Computed values

DFT-PBE predicts that Zn5S3SeTe in Cm has a cell parameter a of 6.923 Å, a lattice constant b of 3.997 Å and a c-axis lattice parameter of 16.52 Å.
DFT-r2SCAN gives NbW3S8 in Cm a density of states within about 0.4 eV of the Fermi energy of 0.286 states/eV per atom.
DFT (LDA) gives the SiSn (110) surface in F-43m (slab thickness 6.4 Å, H-passivated) (remark: doubtful: the pseudopotential, basis or grid may have caused an error) a surface energy referenced to the bulk and molecular H2 of 0.137 J m-2.
DFT-PBEsol predicts that the defect stannite zinc gallium sulfide (101) surface (slab thickness = 18.6 Å) has a mean NN distance of 2.258 Å, a slab thickness between the outermost nuclei of 17.70 Å and a shortest interatomic distance of 2.144 Å.
DFT (LDA) gives the (110) surface of CsRbGeF6 in F-43m (9.5 Å film) a VBM depth below vacuum of 8.42 eV.
DFT-PBEsol gives CsGeBr2I in Pm a cell parameter a of 5.553 Å, a lattice constant b of 5.810 Å and a c-axis lattice parameter of 5.553 Å.
DFT-PBE gives Zr2TiC3 in Immm a computed bandgap of 0.00 eV.
r2SCAN+rVV10 predicts that Sn-site Sb in SnGe6Si in P3m1 (substituted fraction x = 1/4) (remark: doubtful) has a density of states within about 0.4 eV of the Fermi energy of 0.125 states/eV per atom.
DFT-PBEsol predicts that γ-Si2GeN4 (remark: doubtful) has a mixing energy relative to Si3N4 and Ge3N4 in the Fd-3m structure of -45.95 meV/atom.
DFT (LDA) gives VW in Cmmm a density of states within about 0.2 eV of the Fermi energy of 0.837 states/eV per atom and a mean Fermi speed of 5.215 10⁵ m/s.
PBE+D3(BJ) gives an isolated sheet of InGaSe2 in P3m1 (1 ML) a computed min. direct gap of 1.638 eV.
Experiment gives Cr (Im-3m) a work function of 4.5 eV (in vacuum). DFT-PBE predicts that the (110) surface of Cr in Im-3m (10.1 Å film) (remark: doubtful) has a work function Φ of 4.80 eV.